Simulation summary

With ωB97X-D3(BJ), we obtain for gaseous GeF4(PMe3) (name: tetrafluoro(trimethylphosphine)germanium) a maximum F-Ge-P angle of 180 °.